DFT results

compound; space group; system; functional; remark; kink formation energy E_k [meV]; inverse linear density of thermal kinks estimated at 25 °C with no kink–kink interaction [nm]; inverse linear density of thermal kinks estimated at 200 °C with no kink–kink interaction [nm]; inverse linear density of thermal kinks estimated at 400 °C with no kink–kink interaction [nm]
W; Im-3m; kink in the step along [-111] on the (211) surface, unreconstructed, from the vicinal (15 5 8) and (15 7 10) surfaces with kinks 8.2 Å apart and terraces 10.7 and 11.7 Å wide, mean of its two sorts of kink; DFT-PBEsol; "the same calculation in r2SCAN+rVV10 missed its lab check; not converged with the slab's thickness or the k-mesh"; 418; 1.6e+06; 3900; 190